DFT results

* octahedral-to-trigonal-bipyramidal coordination change from singlet [Ga(OH)₂(H₂O)₄]⁺ to singlet [Ga(OH)₂(H₂O)₃]⁺ in water, equation balanced using liquid H2O: r2SCAN-D4/SMD//B3LYP-D4 with no outer waters (remark: not checked against measurements) Gibbs energy change under standard-state conditions at 25 °C 3.0 kJ/mol
* Zr(NMe2)4 adsorbed on Ru(0001), with a full layer of H in fcc hollows, adsorbed without dissociation, 0.99/nm²: r2SCAN+rVV10 (remark: partly dissociated, with a bond stretched by over 18%; a bond of the surface opens) shortest bond length between an Zr atom of the adsorbate and an Ru atom of the surface 3.17 Å, shortest bond length between an N atom of the adsorbate and an H atom of the surface 1.03 Å, maximum change in Zr–N bond length upon adsorption 0.503 Å, maximum change in C–N bond length upon adsorption 0.028 Å, maximum change in C–H bond length upon adsorption -0.010 Å